First-principles data

Compound; Space group; System; Method; Remark; Result
IrSi; Pnma; free-standing 1.05 nm diameter [010] nanowire, 20 atoms per repeat, as Ir10Si10; PBEsol on rescaled r2SCAN geometries; "functionals differ widely on its moments; its moments gain little, and may vanish with more k-points"; Fermi-level DOS per atom 0.632 states/(eV atom)
ligand-exchange pathway from GeH2(CH2CH3)2 + Zn(C2H5)2 to GeH(CH2CH3)3 + ZnH(C2H5) in the gas phase; -; -; r2SCAN-D4//ωB97X-D3(BJ); not checked against measurements; reaction enthalpy ΔH_r (298 K) -12.2 kJ/mol
bare β-Ga2O3(010); -; "surface Ga atom (bonded to 3 O, and to Cl of the adsorbate; 0.1 Å below the adsorbate-free surface's top heavy atom; one of 2 alike) beside the adsorbed product of the step TiCl4 → TiCl3* + Cl*, coverage 0.73 per nm²"; r2SCAN ΔSCF on r2SCAN+rVV10 geometries; "its lab check passed, but had no case like this; the surface is metastable, as it has a lower form; its calibration, in a metal, may not carry over; the product may have lower forms"; E_B(Ga 2p3/2) (adsorbate-free surface E_vac = 0, calibrated to one experimental line) 1123.74 eV
a-Ga-Zn-O (cation ratio Ga:Zn = 1:1); -; "O atom (neighbours Ga at 1.79 Å (which has 4 O), Zn at 1.96 Å (4 O), Zn at 1.98 Å (3 O); 2.68 Å from the defect) at an O vacancy holding one H (charge 0; as H on metal; the missing O was bonded to 1 Ga and 3 Zn; nearest metals Zn at 1.9 Å, Zn at 2.1 Å, Ga at 2.1 Å, Zn at 3.0 Å and Ga at 3.3 Å)"; r2SCAN; "not checked against measurements; a learned potential made the glass; the structure isn't a minimum in HSE06; it may ionize in a larger cell; this form is never the stable one in HSE06"; "oxygen-17 isotropic hyperfine coupling (HFC) -39.1 MHz; principal value of A(¹⁷O) with the smallest magnitude -34.8 MHz; intermediate-magnitude ¹⁷O A-tensor principal component -35.4 MHz; ¹⁷O hyperfine principal value (largest in magnitude) -47.0 MHz"
RhCl(PF3) + H2S → RhH(SH)Cl(PF3) (gas phase, oxidative addition); -; -; CCSD(T)//ωB97X-D3(BJ); the same calculation in ωB97M-V missed its lab check on transition metals' reaction enthalpies; reaction enthalpy ΔH_r (298 K) -130.6 kJ/mol
MgZnO2 (Pmc2₁) with 6.25% Ta substitution for Zn (1.3×10²¹ cm⁻³); -; ordered alloy, periodic array of neutral dopants, at the undoped r2SCAN lattice, site symmetry m, no spin-orbit coupling; TASK on r2SCAN geometries; "not checked against measurements; another form is close in energy, and other methods may prefer it; dopant states pin the Fermi level, so the carrier count is an estimate"; "height of the Fermi level above the conduction band bottom for rigid-band doping of the pure crystal to the same free-electron density 0.602 eV; g(E_F) of the undoped host in the rigid-band model at equal electron concentration 1.5e+21 per eV per cm³"
the gas-phase dissociation SeCl(NiPr2) → Se(NiPr2) + Cl; -; -; r2SCAN-D4//ωB97X-D3(BJ); not checked against measurements; bond dissociation energy (BDE) at 0 K 2.53 eV
bare monoclinic ZrO2(-111); -; "Br atom (in Br3Si; bonded to Si, and to Zr of the surface) of reacted SiBr4 (split into Br3Si (on O and Zr) and Br (on Zr)), coverage 0.75 per nm²"; HSE06 ΔSCF on r2SCAN+rVV10 geometries; "not checked against measurements; other products may be lower"; ΔBE(Br 3d5/2) vs. Br bonded to Si in SiBr4(g) -0.71 eV
wurtzite AlN with Sr on 25% of the cation sites and Ge on 25% of the cation sites; -; stress-free, one quasi-random Al24Sr12Ge12N48 cell, single domain; r2SCAN; not checked against measurements; "stress-form piezoelectric constant (e33) 0.62 C/m²; stress-form piezoelectric constant (e31) -0.32 C/m²; stress-form piezoelectric constant (e15) -0.22 C/m²; piezoelectric modulus e31,f of a laterally clamped film -0.54 C/m²"
bare bixbyite In2O3(111); -; recoil ejection of O from the surface, kick along the outward normal to the O atom, which has 3 O-In bonds to the surface and is outermost, 1.78 nm² cell at 0 K; r2SCAN+rVV10 on r2SCAN geometries; "not checked against measurements; not converged with the k-mesh"; unrelaxed removal energy of neutral O (all atoms fixed) 6.03 eV
the reaction Ti(CH3)Cl3* → Ti(CH2)Cl3* + H* on Al-terminated Al3Ti(110); -; -; harmonic transition-state theory on r2SCAN+rVV10//rev-vdW-DF2; the same calculation in rev-vdW-DF2 missed its lab check on barriers; "decadic logarithm of the forward rate coefficient in s⁻¹ at 200 °C 0.4; decadic logarithm of the forward rate coefficient in s⁻¹ at 300 °C 2.6; decadic logarithm of the forward rate coefficient in s⁻¹ at 400 °C 4.2; lg(k_rev/s⁻¹) at 300 °C, site-normalised, unit coverages 5.7; log10 of the reactive uptake coefficient per gas-surface collision at T = 300 °C 0.0"
C (carbon); Fd-3m; silicon-vacancy complex, charge -1, spin 1/2, about C2h symmetry, nucleus: C with 3 C at 1.51 to 1.54 Å and 1 Si at 1.98 Å, with the most spin, mean of 4 alike; r2SCAN on HSE06 geometries; -; ∫(ρ↑ − ρ↓) dV over the atom's Voronoi cell 0.154 electrons
BeSe (beryllium selenide); F-43m; in shear on (111) along [-1-12], other stresses relaxed; r2SCAN; -; "volume strain ε_V under 1.4% applied shear strain 0.0 %; volume strain ε_V under 3.5% applied shear strain 0.0 %; volume strain ε_V under 7% applied shear strain 0.0 %; volume strain ε_V under 10.5% applied shear strain 0.1 %; volume strain ε_V under 14% applied shear strain 0.1 %; volume strain ε_V under 17.5% applied shear strain 0.3 %"
AlN (aluminium nitride); -; palladium substitutional on aluminum, charge +1, spin 1, about C3v symmetry, nucleus: Al with 4 N at 1.88 to 1.98 Å, 4.82 Å from the atom with the most spin; PBEsol on HSE06 geometries; the isotropic part lacks core polarization; "isotropic component of the aluminum-27 hyperfine interaction -0.14 MHz; ²⁷Al anisotropic hyperfine constant b (A∥ = a + 2b) 0.12 MHz"
ZrS2 (zirconium(IV) sulfide); P-3m1; (10-10) facet, 1T polytype, 15.9 Å slab, relaxed in the 1×1 cell, cut between atomic planes 1.06 Å apart, with S outermost on both sides, for the S atom 2.24 Å below the outermost atom; r2SCAN+rVV10; -; "outward displacement from the ideal bulk position 0.06 Å; displacement parallel to the surface from the ideal bulk site 0.15 Å; Bader charge -1.11 e; shortest S-Zr interatomic distance 2.513 Å"
the second transition state in the aqueous cleavage of the Si-O bond of SiF3-OSiH3 (a cluster model of SiO2) by HF2⁻; -; "6 further explicit waters, etchant at 1 mol/L, associative path; at this point: Si-F forms and H transfer"; ωB97M-V/SMD//B3LYP-D4; -; "Wiberg bond index (WBI) for the Si-O bond to the departing group 0.64; IAO partial charge of the central Si 2.02 e; IAO charge q(O) of the leaving atom -1.01 e; Wiberg bond index (WBI) for the incipient Si–F bond 0.07"